First-principles data

Calculations on S_Si at the a-Ti$_{0.50}$Si$_{0.50}$/Si contact (plane 4, site 8, 4 Si neighbours, wide sample 7) with r2SCAN (VASP, unrelaxed) yield an impurity segregation energy from the bulk of -0.44 eV and a Φ$_{Bn}$ shift of -0.552 eV.
Calculations on a (20$\bar{2}$1) GB in Ru with C inserted in interstice 2 with r2SCAN (our DFT code, on a learned potential's structure) yield a specific resistance of 0.528 fΩ m².
With CCSD(T) at the basis limit, we obtain for COF$_{2}$ release from (H$_{3}$C)$_{3}$Si-OCF$_{3}$ an activation energy E$_{a}$ of 1.613 eV and a ΔE of -0.028 eV.
Calculations on an atom of germanium migrating across linkage 12 (Si²⁺-O-Si³⁺, bond angle of 134 degrees) in model D of the interface between Si(110) and SiO$_{2}$ with PET-MAD (a learned potential) yield a migration barrier of 0.73 eV.
Calculations on a Σ3(111) tungsten grain boundary with phosphorus segregated to interstitial site 1 with r2SCAN yield an excess volume of 0.836 Å and a specific resistance of 1.896 fΩ m².
Calculations on oxygen on a monolayer of Os on Pd on Os(0001) at +4% strain with the mean of r2SCAN and BEEF-vdW yield an adsorption energy of atomic oxygen at 1/4 monolayer coverage of -3.37 eV, a Φ(1/4 ML) − Φ(clean) of -0.18 eV and an energy cost of switching the first and second atomic layers with O on the surface of -0.29 eV atom⁻¹.
With LDA (SIESTA, on a learned potential's structure, single-ζ), we obtain for a Σ5(310) copper grain boundary with sulfur occupying interstitial position 1 a specific resistance of 0.899 fΩ m².
Calculations on O$_{ads}$ on W/Mo(110) capped with one monolayer of Re (strain = +0.6%) with the mean of r2SCAN and BEEF-vdW yield an adsorption energy of atomic oxygen at 1/4 monolayer coverage of -3.39 eV and an energy cost of switching the first and second atomic layers with O on the surface of -0.12 eV atom⁻¹.
Calculations on a (10-12) grain boundary in Ru with its tight atom taken out with LDA (CP2K, on a learned potential's structure, mesh ang: 28, transmission mesh ang: 130) yield a specific resistance of 0.455 fΩ m².
Calculations on a Σ = 11 (113) grain boundary in rhodium modeled in a 2-fold cell with an interstitial nitrogen impurity at site 1 with HSE06 (our DFT code, on a learned potential's structure, mesh ang: 24) yield a segregation energy per defect of -0.28 eV.
Calculations on the sulfur jump along the Si(IV)-O-Al linkage (Al replacing Si(IV), site 3, Si-O-Si bond angle 123°) in model A of amorphous SiO$_{2}$ strained by -2.1% with a net charge of -1 with HSE06 (VASP, on a learned potential's structure) yield an E$_{final}$ − E$_{initial}$ for the jump of 0.210 eV.
Calculations on boron diffusion via Si³⁺-O-Si⁴⁺ across site 5 (Si-O-Si bond angle of 137°) in model B of the SiO$_{2}$/Si(001) interface with HSE06 yield an E$_{form}$ vs. the atom in crystalline Si of 2.95 eV.